Simulation summary

Calculations on La2O2Te in I4/mmm with PBEsol yield a bulk modulus of 74 GPa.
With PET-OMAD-S (machine-learned potential), we obtain for AgAu2Al in Cm a bulk modulus of 131 GPa.
With PET-OMAD-S+D3(BJ) (machine-learned potential), we obtain for Re2MoS5Se in Cm a bulk modulus of 74 GPa.
With PBEsol, we obtain for MoPd4 in I4/m a bulk modulus of 234 GPa.
With PBEsol, we obtain for Cl5Cs2Mo in P4/mmm (remark: not the ground state) a bulk modulus of 14 GPa.
Calculations on LaNi2Sb2Sr in P-3m1 with SevenNet-l3i5 (machine-learned potential) yield a bulk modulus of 68 GPa.
Calculations on Al3As3GaSb in P3m1 with PBEsol yield a bulk modulus of 65 GPa.
With PBEsol, we obtain for Al3BaMg in I-4m2 a bulk modulus of 49 GPa.
With PBEsol, we obtain for AgBaCa3Zn in Imm2 a bulk modulus of 24 GPa.
With MACE-MPA-0 (machine-learned potential), we obtain for Au4Cd2Sn3BiSb2 in I-42m a bulk modulus of 62 GPa.
With MACE-MPA-0 (machine-learned potential), we obtain for AgLi5O8Sb2 in P-4 a bulk modulus of 54 GPa.
With PBEsol, we obtain for MgMn3STe3 in C2 a bulk modulus of 38 GPa.